Computed values

| Compound | Space group | System | Theory | Remark | Result |
|---|---|---|---|---|---|
| surface reaction Ir(cyclo[CCH$_{2}$CH$_{2}$CHCHCH$_{2}$CH$_{2}$CH])_ads → Ir_ads + cyclo[CCH$_{2}$CH$_{2}$CHCHCH$_{2}$CH$_{2}$CH]_ads on Ir(111) | - | - | harmonic transition-state theory on optB88-vdW//rev-vdW-DF2 | the same calculation in rev-vdW-DF2 missed its lab check on barriers; the barrier may be too low, as DFT didn't follow the whole path; a much lower path may exist; DFT didn't follow the whole path | decadic logarithm of the forward rate coefficient in s⁻¹ at 200 °C -4.0; decadic logarithm of the forward rate coefficient in s⁻¹ at 300 °C -0.9; decadic logarithm of the forward rate coefficient in s⁻¹ at 400 °C 1.3; common logarithm of the rate constant of the back reaction in s⁻¹ per site, at 300 °C and unit coverages 8.9 |
| B-doped silica glass with B/Si = 4/15 (simulated as Si$_{30}$B$_{8}$O$_{72}$) | - | reaction B-O + NH3 → B-NH2 + H-O of one molecule with one B-O bond, lowest found in a search over such bonds | PBE0-D3(BJ) on r2SCAN+rVV10 geometries | barely checked against measurements; the glass is a bond-switching model; probably about 0.2 eV too low, to judge by coupled cluster on molecules | transition-state energy relative to the gas-phase molecule and pristine glass 0.32 eV |
| single Ni atom on freestanding pristine monolayer 1H-NbS$_{2}$ | - | - | r2SCAN+rVV10 on rev-vdW-DF2 geometries | not checked against measurements; noisy, as this method makes the sheet falsely magnetic | through-sheet diffusion barrier from where the atom lands 2.78 eV |
| thermal ALD of Mo on Mo(321) using MoO$_{2}$Cl$_{2}$ and Al(CH$_{3}$)$_{3}$ | - | doses: 10 Pa for 2 s then 100 Pa for 10 s, with 5 s purges | a mean-field microkinetic model on optB88-vdW//rev-vdW-DF2 (worse than guessing on published processes) | this model missed its lab check; every site acts as a step edge in the model; saturation is unsure, as dense layers rebuild the surface; no growth of Mo, with solid Al2O3 favoured; that may be false, as this functional puts deposition too far uphill | net Mo gain per ALD cycle at a substrate temperature of 300 °C 0.00 atoms/nm²; net Mo gain per ALD cycle at a substrate temperature of 400 °C 0.00 atoms/nm² |
| [Pd(OH)$_{3}$(H$_{2}$O)]⁻ = [Pd(OH)$_{4}$]²⁻ + H⁺ (aqueous) | - | - | ωB97M-V/SMD//B3LYP-D4 with 12 explicit outer waters | this method missed its lab check; the method's mean absolute error on like measurements is 1.6 log units | pKa value at 25 °C 11.6; Δ$_{r}$G° at 25 °C 66.2 kJ/mol |
| t-ZrO$_{2}$:Ba (P42/nmc) with 3.12% Ba on the cation sublattice and 1.56% charge-compensating V_O on the O sublattice | - | clamped to the polar phase's (111) plane at +3% biaxial strain, in its own lowest orientation, one quasi-random Zr31BaO63 cell | r2SCAN | the same calculation in r2SCAN+rVV10 missed its lab check; the tetragonal cell is distorted, and is tetragonal only on average; linear only in small fields | average clamped static dielectric constant 26.6; static permittivity normal to the film at fixed strain, with its fourfold axis at about 55° to the film's normal 25.9; lowest eigenvalue of the clamped static dielectric tensor 20.6; middle principal static relative permittivity at fixed strain 26.8; largest eigenvalue of the static dielectric tensor at fixed strain 32.4 |
| Zn(C$_{2}$H$_{5}$)F* on Rh(111) | - | - | detailed balance with unit sticking on rev-vdW-DF2 | this method missed its lab check on binding energies; some starts fell apart, so it may be short-lived | lg(k$_{des}$/s⁻¹) at T = 200 °C 2.7; lg(k$_{des}$/s⁻¹) at T = 300 °C 5.0; lg(k$_{des}$/s⁻¹) at T = 400 °C 6.5 |
| amorphous Al2O3 with 7.2 OH per nm² | - | W(CO)6 adsorbed on a full inhibitor layer of aniline (bound by aniline + OH* → C6H6N* + H2O; 4.5 per nm²), 1.11 nm² cell | rev-vdW-DF2//r2SCAN+rVV10 | not checked against measurements; one patch of a glass that a learned potential made; the slab has a lower form | molecular adsorption energy, E(surface + molecule) − E(surface) − E(molecule) -0.30 eV |
| Ti(N(CH3)2)3Cp adsorbed on Si/Ti-terminated C54-TiSi2(131) (axes a < b < c) | - | - | rev-vdW-DF2 | some starts fell apart, so it may be short-lived | shortest interfacial Ti–Si bond, adsorbate Ti to surface Si 2.95 Å; shortest adsorbate-surface Ti-Ti bond length 3.35 Å; shortest interfacial N–Ti bond, adsorbate N to surface Ti 2.20 Å; shortest interfacial C–Ti bond, adsorbate C to surface Ti 2.33 Å; longest Ti-N bond length in the adsorbate 2.07 Å; longest C-N bond length in the adsorbate 1.48 Å |
| clean m-HfO$_{2}$($\bar{1}$11) | - | F atom (bonded to W; one of 4 alike) of intact adsorbed WF6, coverage 0.76 per nm² | r2SCAN on r2SCAN+rVV10 geometries | at best metastable, as a reacted form is lower | Bader effective charge of fluorine in the ground state -0.59 e; Bader charge on core-ionised F, counting the hole's positive charge 0.05 e; ΔN$_{Bader}$ of the adsorbate (core-hole state minus ground state, overestimates charge transfer) 0.22; CLS_max − CLS_min for F 1s over like atoms (initial state) 0.28 eV |
| Yb-doped wurtzite AlN with Yb on 16.7% of cation sites | - | stress-free, one quasi-random Al40Yb8N48 cell | r2SCAN+rVV10 | - | static dielectric constant perpendicular to c at fixed strain 8.67; ε$_{zz}$ (static, z ∥ c) at constant strain 10.84 |
| the reaction Ir(EtCp)(cod)* → Ir(cyclo[C(CHCH3)CHCHCHCH])(cod)* + H* on Si-terminated IrSi(011) (axes b < a < c) | - | cod: 1,5-cyclooctadiene | rev-vdW-DF2 | this method missed its lab check; the barrier may be too low, as DFT didn't follow the whole path; the barrier may be far too high, as the path may not begin at the reactant's lowest pose | activation barrier relative to the adsorbed reactant 1.02 eV; energy of the activated complex relative to the reactant in the gas phase -0.37 eV |
| gaseous CH3CHF | - | name: 1-fluoroethyl radical | ωB97M-V//ωB97X-D3(BJ) | - | C 2p character of the excess-electron orbital in the relaxed anion 67 %; C 2s character of the excess-electron orbital in the relaxed anion 13 %; H 1s character of the excess-electron orbital in the relaxed anion 8 %; F 2p character of the excess-electron orbital in the relaxed anion 8 %; fraction of the relaxed anion's excess-electron orbital outside the occupied free-atom shells 5 %; excess-electron orbital RMS radius (optimised anion) 1.5 Å |
| hafnon (HfSiO$_{4}$) | - | nitrogen substituting for oxygen (NO), charge +2, spin 1/2, about C1 symmetry, nucleus: Si with 4 O at 1.60 to 1.77 Å, 2.57 Å from the atom with the most spin | HSE06 | a lower, rearranged state exists; the isotropic part lacks core polarization | isotropic hyperfine constant a(²⁹Si) -23.6 MHz; anisotropic part b of the silicon-29 hyperfine interaction (where A∥ = a + 2b) -3.49 MHz |
| gaseous SiH3(OCH2CF3) | - | name: (2,2,2-trifluoroethoxy)silane | ωB97M-V//ωB97X-D3(BJ) | - | adiabatic minus vertical energy of the cation (relaxed cation is a loose complex of fragments) -0.55 eV |
| anatase cell of 12 TiO$_{2}$ units in which aluminum replaces 4 of the titanium atoms and 2 oxygen atoms are missing | - | one quasi-random cell, stress-free, space group P1, the ideal anatase cell's axes a ≤ b, single domain at 0 K and fixed strain | PBEsol | the same calculation in r2SCAN+rVV10 missed its lab check | orientationally averaged static dielectric constant 16.0; static k-value in the a direction 15.8; zero-frequency dielectric constant for E ∥ b 16.7; static k value in the c direction 15.5 |
| gas-phase reaction MoOF3 → MoOF2 + F | - | - | PBE0-D3(BJ) | - | bond dissociation enthalpy, ΔH_298 442.9 kJ/mol; ΔrS(298 K, 1 bar) 124 J/(mol K) |
| CsCl-type LaIn | - | r2SCAN structure | PBEsol + Boltzmann transport with a constant mean free path | the same calculation in r2SCAN missed its lab check; the lattice has imaginary phonons at 295 K in one or more functionals; the mean Hall coefficient's sign depends on the scattering that is assumed | ordinary Hall coefficient R$_{0}$ in the weak-field limit at 295 K (negative for electron-like carriers) 0.817 ×10⁻¹⁰ m³/C |
| cerium-doped HfO$_{2}$ in the polar Pca2_1 phase, Ce on 6.25% of cation sites | - | (111) film at -1% biaxial strain, one quasi-random Hf30Ce2O64 cell, uniform polarization reversal with the polar and spacer layers swapping roles | r2SCAN+rVV10 | another path to the same state is lower | volume per cation site (TS) 34.59 Å³; theoretical E$_{g}$ (at the transition state) 2.55 eV |
| tetragonal (P42/nmc) ZrO2 with Ni on 6.25% of the cation sites and compensating vacancies on 3.12% of the O sites | - | stress-free, one quasi-random Zr30Ni2O62 cell | HSE06 on r2SCAN+rVV10 geometries | the same calculation in r2SCAN+rVV10 missed its lab check | E − E_Pca2_1 -10.0 meV per formula unit |
| Si(100)-(2×1) with H-Si-Si-H surface dimers (one H per dimer atom) | - | reaction PCl3 → PCl2* + Cl*, 1.18 nm² cell | HSE06-D3(BJ)//r2SCAN+rVV10 | r2SCAN+rVV10 missed its lab check on barriers | reaction barrier from the adsorbed state 1.47 eV; TS energy relative to separated reactants 1.00 eV |
| Cu | Fm$\bar{3}$m, #225 | interstitial nitrogen (N$_\text{i}$), under 1 bar each of NH3 and H2, if no compound forms | r2SCAN | this method missed its lab check on heats of solution | log10 of the nitrogen solubility (atoms per host atom) at 100 °C -34.3; log10 of the nitrogen solubility (atoms per host atom) at 400 °C -18.5; log10 of the nitrogen solubility (atoms per host atom) at 800 °C -10.9 |
| amorphous 1:2:1 indium-gallium-zinc oxide | - | Ga atom (bonded to 4 O; 2.95 Å from the defect) at an O vacancy holding two H (charge 0; as two H on metals; the missing O was bonded to 1 In, 2 Ga and 1 Zn; nearest metals Zn at 1.9 Å, Ga at 2.0 Å, In at 2.2 Å, Ga at 3.0 Å and Ga at 3.2 Å) | HSE06 on r2SCAN geometries | such values missed their lab check; a learned potential made the glass; includes a lasting rearrangement of the glass | nuclear quadrupole coupling constant C_Q of ⁷¹Ga 18.6 MHz |
| IrAl | Pm$\bar{3}$m, #221 | iridium monovacancy (VIr) | r2SCAN + defect scattering theory | not checked against measurements; may not be converged with the cell's size; spin-orbit coupling would change it | dρ_0/dc (c → 0) 6.58 μΩ cm per at.% |
| amorphous 2:1:2 indium-gallium-zinc oxide | - | O atom (bonded to 1 In, 1 Ga and 1 Zn; 1.77 Å from the defect) at interstitial H (charge +1; as a hydroxyl; nearest metals Zn at 2.4 Å, In at 2.5 Å, Ga at 2.5 Å, Ga at 2.5 Å and Zn at 2.6 Å) | r2SCAN | not checked against measurements; a learned potential made the glass; without the cell's charged background, about 0.2 eV higher per unit of positive charge; with the core hole its sign may differ | O 1s XPS binding energy shift (initial-state approximation) referenced to the mean of all O sites in the defect-free film 0.26 eV; initial-state O 1s core-level binding energy shift relative to the same atom in the defect-free structure 0.23 eV |
| loss of one H atom from adsorbed SiHCH3 to the Co/Si-terminated CoSi2(110) surface, leaving SiCH3* and H* | - | - | optB88-vdW//rev-vdW-DF2 | the same calculation in rev-vdW-DF2 missed its lab check | activation barrier relative to the adsorbed reactant 0.15 eV |
| Ti_Te in free-standing monolayer 2H-MoTe$_{2}$ | - | - | r2SCAN+rVV10 | not checked against measurements | formation energy when neutral (from hcp Ti and solid Te) 2.06 eV |
| H interstitial in amorphous In-Ga-O (In:Ga = 3:1) | - | mean over samples, Fermi level at the conduction band minimum, against ½H2 | r2SCAN | a learned potential made the glass; not checked against measurements | E$_{form}$ (q = +1, most stable site) -1.48 eV; defect formation energy at the lowest-energy site (q = -1, only the hydride counted for q = -1) 1.22 eV |
| [Cu(C$_{4}$H$_{5}$NO$_{4}$)(H$_{2}$O)]⁻ in aqueous solution | - | distorted T-shaped, singlet, ligand bound by 1 amine N and 1 carboxyl O; ligand, in any protonation state: iminodiacetate | ωB97M-V/SMD//B3LYP-D4 with no outer waters | - | WBI(Cu–O_carboxyl) 0.21; Cu–N(amino) WBI 0.07; Cu–OH2 Wiberg bond index 0.18 |
| cubic diamond (C) | - | substitutional cobalt impurity (CoC), in its lowest form at each charge | r2SCAN | - | lowest eigenvalue of the elastic dipole tensor in charge state 0 (positive for lattice expansion) 17.3 eV; middle principal value of the elastic dipole tensor P$_{ij}$ at q = 0 (positive = expands the crystal) 17.7 eV; elastic dipole tensor, max. principal value (q = 0, > 0 for expansion) 31.9 eV |
| near-interfacial V_O defect with one N atom added, a-Al$_{2}$O$_{3}$ on a-InGaZnO$_{4}$ | - | 1.6 Å into the amorphous InGaZnO4 from interface 2 | HISS | one site in one model; includes a wider rearrangement of the stack; a lower structure may be missing; an unsure charge correction; not checked against measurements | energy of reaction for passivation, atoms referenced to N$_{2}$ molecules, Fermi energy at midgap of a-InGaZnO$_{4}$ (negative = exothermic) 2.90 eV; passivation reaction energy at the midgap Fermi level of amorphous InGaZnO$_{4}$, NH$_{3}$ consumed and 3/2 H$_{2}$ formed (negative if exothermic) 4.13 eV |
| 4H-SiC | - | tungsten substituting for silicon (WSi), on the quasi-cubic site of Si, net spin 0 μB at charge +2 and 1 μB at charge +1 | HISS | this method missed its lab check | double donor level (+2/+1) above E$_{v}$ 1.16 eV; double donor level (+2/+1) below E$_{c}$ 2.52 eV |